compound, symmetry, theory, transverse speed of sound in a polycrystal [km/s], elastic Debye temperature [K]
As4P4Sc3Y5, C2/m, PET-OMAD-S (machine-learned potential), 3.371, 400.8
Be4Sn4P4BiSb3, P1, MACE-MPA-0 (machine-learned potential), 2.319, 267.1
Cd2HgS5TeZn3, P1, Stillinger-Weber (force field), 2.439, 282.8
Mg2Hg2TeSe3, Pm, DFT-PBEsol, 1.542, 168.0
Mg2Ge2PSb2As, C2, PET-OMat-S (machine-learned potential), 2.247, 246.5
ordered Al2Sn0.5Ge0.5Te, I-4, DFT-r2SCAN, 2.690, 291.3
AgAuIn4Yb2, Amm2, PET-OMat-S (machine-learned potential), 1.483, 174.6
Ba3NiO6Zn2, C2, rigid-ion Morse (force field), 2.262, 292.9
B3CMo4Ta2, Amm2, DFT-PBEsol, 3.587, 528.6
Ag2LaSr3Zn2, Cm, PET-MAD-S 1.6 (machine-learned potential), 1.711, 183.2
CuGa2In2O8Zn, Pm, SevenNet-l3i5 (machine-learned potential), 2.695, 393.5
ordered CaAgAl2.5Ga0.5, Amm2, PET-MAD-S 1.6 (machine-learned potential), 2.944, 357.9
Pt3ScTi3Y2, Amm2, SevenNet-l3i5 (machine-learned potential), 1.569, 194.4
Co4Fe4PdPt3Ni4, C2/m, EAM (force field), 2.131, 313.2
LaIrSbO6, P312, DFT-PBEsol, 2.617, 364.6
Cu2In2SiGeSe8, C2, PET-OMAD-S (machine-learned potential), 1.883, 214.5
Ba3MnO6Sb2, P-3m1, DFT-r2SCAN, 2.694, 343.4
La4PdPSeS, P2/m, DFT-r2SCAN, 2.282, 251.4
Co4MoRhRuTa, Amm2, MACE-MPA-0 (machine-learned potential), 3.018, 429.0
O6Sn2V, C2/m, MACE-MPA-0 (machine-learned potential), 3.107, 447.8
Ag3Ge4PdPt8, Cm, PET-OMAD-S (machine-learned potential), 1.440, 195.3
ordered Sc4SnSe1.5S1.5, C2/m, PET-MAD-S 1.6 (machine-learned potential), 3.045, 366.9
Y4TeSSe4, Cm, PET-MAD-S 1.6 (machine-learned potential), 2.474, 264.4
Ba2Cd2O16SSe3, P1, MACE-MPA-0 (machine-learned potential), 2.096, 280.9
ordered Ca2Zn0.5Cd0.5N2, Cmmm, vdW-DF-C09, 3.498, 457.8
BaMgS2, Pmmn, DFT-PBEsol, 2.664, 303.6
ordered Hg0.2Mg0.4Zn0.4Se0.2Te0.8, Cm, PET-OMat-S (machine-learned potential), 1.770, 186.6
ordered Mg0.25Cd0.625Hg0.125S, Fmm2, PET-MAD-S 1.6 (machine-learned potential), 1.888, 217.6
Au2CuLa, Cmcm, DFT-r2SCAN, 1.487, 179.1
Al5NP4, Imm2, GFN1-xTB (tight binding), 4.026, 495.7
NbTa3W3, Amm2, PET-MAD-S 1.6 (machine-learned potential), 2.014, 260.8
ordered W0.25Mo0.75P1.5Sb0.25As0.25, Cm, PET-OMAD-S (machine-learned potential), 3.602, 478.0